Calculated properties

tetragonal Mo2Pd3 (1 1 0) surface in I4/mmm, #139, film thickness 5.8 Å
functional: PBEsol
E_vac − EF: 4.70 eV

Ti2Zn5Si in Pbam, (100) surface, 5.5 Å film
functional: PBEsol
density of electronic states g(E) within roughly 0.2 eV on either side of the Fermi level: 0.716 states/eV per atom

monoclinic La4As3Se in P2/c, #13, neutral V_La (next to 4 As and 2 Se), supercell of 32 atoms
functional: r2SCAN
density of electronic states g(E) within roughly 0.4 eV on either side of the Fermi level: 0.163 states/eV per atom

hexagonal Y2SnN (11-20) surface in P63/mmc, #194, film thickness 8.7 Å
functional: LDA
remark: doubtful: it includes the strain energy of another functional's geometry
surface energy per unit area: 1.47 J/m2

orthorhombic Sc4S3 in Cmmm, #65, Se_S (site 1 of 2), substitution level 1/12
functional: PBEsol
density of electronic states g(E) within roughly 0.4 eV on either side of the Fermi level: 0.532 states/eV per atom

rhombohedral ScAgTe2 in R3m, #160, neutral V_Ag, 28-atom supercell, elemental reference states
functional: r2SCAN
E_form: 0.36 eV

tetragonal SrLaRh2N2 in P-4m2, #115, O_N, substitution level 1/8
functional: r2SCAN
a: 3.810 Å
lattice parameter c: 7.548 Å
average distance from the dopant site to its 2 nearest neighbors: 1.984 Å
volume change per atom: -0.126 %

triclinic ordered W0.25Mo0.75Se0.75Te1.25 in P1, #1, neutral V_Te (site 5 of 5), 24-atom supercell, elemental reference states
functional: rev-vdW-DF2
remark: doubtful: it includes the strain energy of another functional's geometry
E_form: 2.42 eV

orthorhombic Zr3IrN in Cmcm, #63, neutral B_i, 30-atom supercell, elemental reference states
functional: MS0
remark: doubtful: it includes the strain energy of another functional's geometry
E_form: 0.36 eV

tetragonal Ti5MoCu2 in I4/mmm, #139
functional: PET-MAD-S 1.6 (machine-learned potential)
bulk modulus B0: 124 GPa

Ti6Ta2Mo in P-3, (11-20) surface, 11.8 Å film
functional: r2SCAN
density of electronic states g(E) within roughly 0.2 eV on either side of the Fermi level: 1.206 states/eV per atom

monoclinic SrSnS2 (1 0 0) surface in P21/m, #11, film thickness 8.4 Å
functional: SCAN+rVV10
ionization potential (IP): 4.66 eV

tetragonal ScSbSe in P4/nmm, #129
functional: HSE06
remark: doubtful: it includes the strain energy of another functional's geometry
heat of formation: -1.21 eV/atom

trigonal BiSb5Se2Te7 in P3m1, #156, neutral V_Sb (site 5 of 5), 45-atom supercell, elemental reference states
functional: rVV10
E_form: 1.67 eV

trigonal In2GeSTe2 (11-20) surface in P3m1, #156, film thickness 4.1 Å
functional: r2SCAN
conduction band minimum below the vacuum level: 4.20 eV

orthorhombic KCd2F5 (1 0 0) surface in Immm, #71, film thickness 3.5 Å
functional: r2SCAN
theoretical band gap: 4.32 eV